Q: What does r2SCAN + spin-orbit coupling + Boltzmann transport with a constant mean free path give for the Sr-Cu-Ga compound SrCu2Ga (No. 166) (structure optimized with r2SCAN) (remark: not checked against measurements)?
A: The Δρ⊥/ρ0 (orbital, averaged over three axes, Bλ = 100 T·nm) is 1.3 %, the Δρ⊥/ρ0 (orbital, averaged over three axes, Bλ = 1000 T·nm) is 33 %, the three-axis-averaged longitudinal orbital magnetoresistance at Bλ = 100 T·nm is 0.86 % and the three-axis-averaged longitudinal orbital magnetoresistance at Bλ = 1000 T·nm is 15 %.

Q: What does r2SCAN+rVV10//PBE0-D3(BJ) give for the gas-phase reaction Al(CH3CH2CH2CH2)(CH3)2 → Al(C2H5)(CH3)2 + C2H4 (remark: the same calculation in ωB97M-V missed its lab check on main-group barriers)?
A: The one-step enthalpy of activation, 298 K is 142.0 kJ/mol.

Q: What does RPBE//r2SCAN+rVV10 give for the reaction 1/2 Br2(g) → Br(surface) on initially clean Ru(0001) after adsorption of 1.3 Br atoms per nm² (cell area 0.76 nm²) (remark: r2SCAN+rVV10 missed its lab check)?
A: The mean reaction energy between zero coverage and this coverage is -1.94 eV.

Task: estimate the r²SCAN result for wurtzite AlN with Mg on 8.33% of the cation sites and Hf on 8.33% of the cation sites ((0001) film at -1% biaxial strain, one quasi-random Al40Mg4Hf4N48 cell) (remark: not checked against measurements).
Answer: lattice parameter a 3.143 Å and c-axis lattice parameter 5.044 Å